According to DFT (r2SCAN), Cs3Bi2V3O12 (C2/c) has a total magnetic moment per atom of 0.00 Bohr magnetons per atom.